Crystal	Symmetry	Case	Functional	Result
Ga2SbBi	#160	(11-20) surface, 11.2 Å thick	PBE+D3	ionization potential 4.28 eV
Fe6Co5Ni	#65	-	PET-OMat-S (machine-learned potential)	formation energy per atom -0.03 eV/atom
KRbWCl6	#216	Mo at the W position (MoW), 1-in-4 replacement	DFT (PBEsol)	substitution energy -0.44 eV
β-GaS	P63/mmc	sheet, 2 layers	PBE+D3(BJ)	conduction band minimum below the vacuum level 3.87 eV
NbW3Se8	#25	neutral Se vacancy defect (VSe) (site 1 of 4), supercell of 24 atoms	r2SCAN+D3(BJ)	mean outward NN displacement Δr around the defect -0.059 angstrom; maximum change in position of a host atom 0.082 angstrom
La3Y	#194	(0001) surface, 9.0 Å thick	PET-OMAD-S (machine-learned potential)	surface energy σ 0.53 J/m2
tetragonal rutile tin dioxide	-	(001) surface, 9.7 Å thick	DFT (PBE)	mean NN distance 2.025 angstrom; vertical distance between the film's topmost and bottommost nuclei 8.359 angstrom; shortest interatomic distance 1.987 angstrom
Pt3Au	#15	(001) surface, 4.6 Å thick	PET-OMAD-S (machine-learned potential)	surface energy σ 1.52 J/m2